Simulation summary

RuO3(OH)* dissociation to RuO4* + H* at the (10-15) surface of ruthenium by optB88-vdW//rev-vdW-DF2 (remark: this method puts whole depositions too far uphill) => reaction energy for separately adsorbed reactants and products -0.10 eV